Calculations on a (110)-oriented surface of Ga4 Ni1 Ti5 [P4/mmm, No. 123] (7.8 Å film) with r2SCAN+rVV10 (remark: doubtful: it includes the strain energy of another functional's geometry) yield a surface energy of 1.91 J/m².

Calculations on a (100)-oriented surface of Cu1 Hf1 Pd2 [Pmmn, No. 59] (6.8 Å film) with r2SCAN+SOC (remark: doubtful: it includes the strain energy of another functional's geometry) yield a surface energy of 1.69 J/m².

Calculations on a (110)-oriented surface of Al2 Ir1 Rh1 [Fm-3m, No. 225] (10.5 Å film) with sX-LDA (remark: doubtful: it includes the strain energy of another functional's geometry) yield a surface energy of 2.14 J/m².

With PET-OMat-S (machine-learned potential), we obtain for a (100)-oriented surface of As3 Ga4 In1 P2 [I-4m2, No. 119] (6.0 Å film) a surface energy of 0.62 J/m².

With EAM (force field), we obtain for a (100)-oriented surface of Ag1 Cu6 [Immm, No. 71] (5.3 Å film) a surface energy of 1.36 J/m².

With PBEsol, we obtain for a (110)-oriented surface of Nb5 Ta4 Ti1 [P4/mmm, No. 123] (9.3 Å film) a surface energy of 2.34 J/m².

Calculations on a (100)-oriented surface of Cu1 K2 Nb1 Se4 [Fddd, No. 70] (7.1 Å film) with PBEsol (remark: doubtful: a missing or small moment may come from starting with too little spin, or none) yield a surface energy of 0.96 J/m².

Calculations on the (100) surface of ZrNb2C2 [Immm] (8.1 Å film) with PBEsol yield a surface energy of 3.43 J/m².

Calculations on a (11-20)-oriented surface of Mo1 N3 W2 [P-6m2, No. 187] (8.5 Å film) with PBEsol yield a surface energy of 2.13 J/m².

With optB88-vdW, we obtain for a (100)-oriented surface of Ca1 Ge2 Pd1 Pt1 [I-4m2, No. 119] (8.6 Å film) (remark: doubtful: it includes the strain energy of another functional's geometry) a surface energy of 1.00 J/m².

With HSE06, we obtain for the (100) surface of CoNi3 [Imm2] (7.3 Å film) (remark: doubtful: it includes the strain energy of another functional's geometry) a surface energy of 1.48 J/m².

Calculations on the (110) surface of V3Ru [Fm-3m] (10.4 Å film) with PET-OMAD-S (machine-learned potential) yield a surface energy of 2.90 J/m².